- KAg2MoBr8 (P-1): DFT-HSE06 calculated band gap Eg 0.16 eV
- La2YRh4Ga3 (P-4m2): DFT-r2SCAN first-neighbor distance r(Rh–Ga) 2.48 angstrom, first-neighbor distance r(Y–Rh) 2.73 angstrom, first-neighbor distance r(La–Rh) 3.25 angstrom
- hydroboracite (CaMgB6O8(OH)6·3H2O): DFT-r2SCAN energy spacing of the two uppermost valence bands 0.05 eV
- Hf2PdPt (Pmn21): DFT-r2SCAN interband ε2 at 0.5 eV 61, interband ε2 at 0.75 eV 41, interband ε2 at 1 eV 27, interband ε2 at 1.25 eV 24, interband ε2 at 1.5 eV 21, interband ε2 at 2 eV 19
- BaPdBi2 (Cmmm): r²SCAN+rVV10 stiffness coefficient c11 96.8 GPa, stiffness coefficient c12 28.4 GPa, stiffness coefficient c13 20.6 GPa, stiffness coefficient c22 67.5 GPa, stiffness coefficient c23 49.0 GPa, stiffness coefficient c33 111 GPa
- GdIn (Pmmm): DFT-r2SCAN (remark: metallic, and in good metals electrons carry most of the heat) B/G 2.18, vl 3.34 km/s, S-wave velocity VS 1.78 km/s, average sound velocity 1.99 km/s, θ_Debye 198 K, minimum lattice thermal conductivity 0.43 W/m-K
- Li4Tm3YSe8 (R-3m): DFT-HSE06 (remark: 4f levels left out) calculated band gap Eg 2.44 eV
- NbVCo2Ge2 (Pm): DFT-r2SCAN ΔHf -0.43 eV/atom
- YNi4Zn8 (I4/mmm): DFT-r2SCAN Vzz(Y) 6.51 ×10²¹ V/m², electric field gradient asymmetry η at the yttrium nucleus 0.00, Vzz(Ni) -2.79 ×10²¹ V/m², electric field gradient asymmetry η at the nickel nucleus 0.23, magnitude of CQ(Ni) 10.9 MHz, highest-frequency Ni NQR line 5.51 MHz
- Ba2Pd4ZnSb3 (P-4m2): DFT-r2SCAN PDOS(EF) of barium 5d orbitals per eV per atom of Ba 0.51, PDOS(EF) of palladium 4d orbitals per eV per atom of Pd 0.33, PDOS(EF) of zinc 3d orbitals per eV per atom of Zn 0.005, PDOS(EF) of antimony 5s orbitals per eV per atom of Sb 0.030, PDOS(EF) of antimony 5p orbitals per eV per atom of Sb 0.60
- Ca2Ag2Sn (C2/c): DFT-r2SCAN (remark: metallic, and in good metals electrons carry most of the heat) B/G 2.54, vl 3.74 km/s, S-wave velocity VS 1.90 km/s, average sound velocity 2.13 km/s, θ_Debye 218 K, minimum lattice thermal conductivity 0.49 W/m-K
- Ag4Sb (I4/m): DFT-r2SCAN Ag 4d PDOS per atom integrated over occupied states 9.9, centre of gravity of the occupied Ag 4d states with respect to the Fermi energy -4.98 eV, Sb 5s PDOS per atom integrated over occupied states 1.8, centre of gravity of the occupied Sb 5s states with respect to the Fermi energy -9.53 eV, Sb 5p PDOS per atom integrated over occupied states 3.9, centre of gravity of the occupied Sb 5p states with respect to the Fermi energy -3.61 eV
- Tl2USb2S6 (P-1): r²SCAN+rVV10 energy offset ΔE to the next same-spin valence band 0.04 eV
- Li3(SO3)(OH) (P21/m): r²SCAN+rVV10 energy above the hull (EAH) 41 meV per atom, cohesive energy of the solid 4.26 eV/atom, ρ_calc 2.16 g/cm^3
- Sc4SbP2 (Cmcm): DFT-r2SCAN worst-axis ρ0λ 72.0 ×10⁻¹⁶ Ω m²
- CaAuCdIn (Cmc21): DFT-r2SCAN N(EF) 0.39 per eV per atom
- Ti4AlPN2 (P-6m2): DFT-r2SCAN N 2p PDOS per atom integrated over occupied states 4.1, centre of gravity of the occupied N 2p states with respect to the Fermi energy -5.51 eV
- NbAu4Zn3 (P4/mmm): DFT-r2SCAN PDOS(EF) of niobium 4d orbitals per eV per atom of Nb 1.20, PDOS(EF) of gold 5d orbitals per eV per atom of Au 0.088, PDOS(EF) of zinc 3d orbitals per eV per atom of Zn 0.005
- Ag2In (I4/mmm): DFT-r2SCAN Vzz(Ag) -1.59 ×10²¹ V/m², electric field gradient asymmetry η at the silver nucleus 0.00, Vzz(In) -6.81 ×10²¹ V/m², electric field gradient asymmetry η at the indium nucleus 0.00, magnitude of CQ(In) 127 MHz, highest-frequency In NQR line 21.2 MHz
- Cu2PdSiTe4 (I-42m): r²SCAN+rVV10 average Bader volume of Cu 16.4 Å3, average Bader volume of Pd 23.6 Å3, average Bader volume of Si 17.4 Å3, average Bader volume of Te 33.0 Å3
- Rb3Dy2BiTe6 (C2/m): r²SCAN+rVV10 shifted to the HSE06 gap static refractive index n(0) 2.67, high-frequency dielectric constant 7.13, n(589 nm) 3.03, long-wavelength refractive-index anisotropy 0.214, birefringence at 589 nm 0.370, Abbe no. 5.0
- NbMn2Ga5 (I4/mmm): r²SCAN+SOC spin-only magnetisation 0.57 T
- K2Y(CO3)(PO4) (P21/m): DFT-r2SCAN Vzz(C) 2.98 ×10²¹ V/m², electric field gradient asymmetry η at the carbon nucleus 0.37, Vzz(P) -1.02 ×10²¹ V/m², electric field gradient asymmetry η at the phosphorus nucleus 0.15
- Ca2Rh2Ge (C2/c): DFT-r2SCAN (remark: metallic, and in good metals electrons carry most of the heat) B/G 2.52, vl 4.62 km/s, S-wave velocity VS 2.35 km/s, average sound velocity 2.63 km/s, θ_Debye 287 K, minimum lattice thermal conductivity 0.69 W/m-K